Relaxed structures from a DFT study of these cases:
- dimethylbis(methylcyclopentadienyl)hafnium adsorbed on a full inhibitor layer of bis(dimethylamino)dimethylsilane (bound by SiMe2(NMe2)2 → SiC4H12N* + C2H6N*; 1.3 per nm²) on bare W(110)
- the reaction Hf(MeCp)2Me2 → C14H19Hf* + H* (by C-H scission; Hf(MeCp)2Me2 = dimethylbis(methylcyclopentadienyl)hafnium) at a full inhibitor layer of bis(dimethylamino)dimethylsilane (bound by SiMe2(NMe2)2 → SiC4H12N* + C2H6N*; 1.3 per nm²) on bare W(110)
- the reaction [C2H6N]* + Hf(MeCp)2Me2 → Me* + [C2H6N]Hf(MeCp)2Me (Hf(MeCp)2Me2 = dimethylbis(methylcyclopentadienyl)hafnium) at a full inhibitor layer of bis(dimethylamino)dimethylsilane (bound by SiMe2(NMe2)2 → SiC4H12N* + C2H6N*; 1.3 per nm²) on bare W(110)
- the reaction Hf(MeCp)2Me2 → Hf(MeCp)Me2* + MeCp* (Hf(MeCp)2Me2 = dimethylbis(methylcyclopentadienyl)hafnium) at a full inhibitor layer of bis(dimethylamino)dimethylsilane (bound by SiMe2(NMe2)2 → SiC4H12N* + C2H6N*; 1.3 per nm²) on bare W(110)
- dimethylbis(methylcyclopentadienyl)hafnium adsorbed on a full inhibitor layer of bis(dimethylamino)dimethylsilane (bound by SiMe2(NMe2)2 → SiC4H12N* + C2H6N*; 1.3 per nm²), less one molecule per cell, on bare W(110)
- the reaction Hf(MeCp)2Me2 → C14H19Hf* + H* (by C-H scission; Hf(MeCp)2Me2 = dimethylbis(methylcyclopentadienyl)hafnium) at a full inhibitor layer of bis(dimethylamino)dimethylsilane (bound by SiMe2(NMe2)2 → SiC4H12N* + C2H6N*; 1.3 per nm²), less one molecule per cell, on bare W(110)

They can include metastable forms and reference structures, such as a clean host or a free molecule. Learned potentials proposed many of the starting structures, and made any amorphous part.

A slab (C20H38HfN2SiW84), relaxed in r2SCAN+rVV10 with the first 42 atoms held:
146
Lattice="12.9382 0 0 -5.9863 11.47 0 0 0 27.5" pbc="T T F"
W 3.862 0.273 6
W 11.586 0.819 6
W 6.373 1.365 6
W 1.159 1.912 6
W 8.883 2.458 6
W 3.669 3.004 6
W -1.545 3.55 6
W 6.179 4.096 6
W 0.965 4.643 6
W 8.69 5.189 6
W 3.476 5.735 6
W -1.738 6.281 6
W 5.986 6.827 6
W 0.772 7.374 6
W 8.497 7.92 6
W 3.283 8.466 6
W -1.931 9.012 6
W 5.793 9.558 6
W 0.579 10.104 6
W -4.635 10.651 6
W 3.09 11.197 6
W 0 0 8.235
W 7.724 0.546 8.235
W 2.51 1.092 8.235
W 10.235 1.639 8.235
W 5.021 2.185 8.235
W -0.193 2.731 8.235
W 7.531 3.277 8.235
W 2.317 3.823 8.235
W 10.042 4.37 8.235
W 4.828 4.916 8.235
W -0.386 5.462 8.235
W 7.338 6.008 8.235
W 2.124 6.554 8.235
W -3.09 7.101 8.235
W 4.635 7.647 8.235
W -0.579 8.193 8.235
W 7.145 8.739 8.235
W 1.931 9.285 8.235
W -3.283 9.832 8.235
W 4.441 10.378 8.235
W -0.772 10.924 8.235
W -4.638 10.647 10.448
W 3.87 0.258 10.466
W 11.575 0.816 10.479
W 6.377 1.358 10.494
W 1.151 1.917 10.464
W 8.885 2.444 10.465
W 3.655 2.997 10.462
W -1.554 3.553 10.468
W 6.182 4.092 10.488
W 0.962 4.646 10.487
W 8.679 5.173 10.48
W 3.476 5.735 10.463
W -1.734 6.288 10.47
W 5.992 6.837 10.47
W 0.785 7.392 10.479
W 8.492 7.904 10.46
W 3.299 8.48 10.488
W -1.904 9.021 10.463
W 5.782 9.562 10.466
W 0.573 10.105 10.466
W 3.079 11.186 10.495
W 7.735 0.579 12.628
W 2.439 1.09 12.648
W 10.231 1.64 12.614
W 5.021 2.176 12.648
W 10.068 4.348 12.612
W 4.794 4.899 12.593
W 2.117 6.572 12.618
W -3.055 7.049 12.593
W 4.648 7.638 12.62
W 7.163 8.672 12.63
W -3.306 9.792 12.641
W 6.922 11.452 12.603
W -0.193 2.772 12.709
W 7.512 3.285 12.734
W 2.298 3.809 12.669
W -0.355 5.521 12.652
W 7.383 5.96 12.722
W -0.558 8.233 12.651
W 1.937 9.305 12.718
W 4.458 10.373 12.827
W -0.838 10.956 12.769
H -1.166 4.172 13.758
C 1.425 2.494 14.283
H 0.085 0.63 14.399
C 1.204 0.997 14.467
N 7.407 4.646 14.495
H 7.472 8.67 14.535
C -4.337 8.981 14.512
H 5.143 2.034 14.569
C 5.063 0.866 14.652
H 5.279 4.612 14.802
H 9.511 4.681 14.894
H -3.915 8.074 14.963
H 9.969 1.252 15.052
Si 2.724 10.049 15.061
N 4.492 10.652 15.091
H 5.961 0.713 15.244
Hf -2.649 10.638 15.256
H 4.237 0.992 15.433
C 6.224 4.656 15.367
C 8.55 4.661 15.423
H 2.969 4.83 15.374
H -4.506 9.676 15.395
H 11.656 0.899 15.486
C 10.628 0.558 15.596
C 1.878 2.972 15.599
H 5.362 8.778 15.557
H 1.272 5.018 15.742
H 7.918 0.891 15.821
H 3.391 7.733 15.793
H 6.41 10.179 15.791
C 1.631 0.655 15.866
C 5.388 9.811 15.898
H 6.211 3.779 16.031
C 2.147 4.395 15.957
H 6.205 5.568 15.979
H 8.532 3.771 16.067
H 8.529 5.556 16.061
H -2.064 7.653 16.117
H 1.704 8.037 16.11
H -0.003 9.31 16.098
C 2.697 8.492 16.159
C 1.942 11.339 16.209
H 0.924 11.044 16.428
H 0.948 0.043 16.463
C 1.998 1.927 16.466
C -2.043 8.619 16.603
C -0.935 9.499 16.602
H 10.365 0.621 16.658
H 2.393 4.485 17.018
H 8.194 7.87 17.002
H 5.108 9.857 16.959
H 2.919 8.717 17.208
H 2.48 11.34 17.163
C -3.086 9.202 17.373
C -1.3 10.645 17.354
H 2.325 2.033 17.496
H 5.298 0.041 17.552
C -4.386 8.572 17.757
C -2.624 10.461 17.814
H 7.776 9.322 17.922
H -3.191 11.159 18.413
H 8.669 8.012 18.689
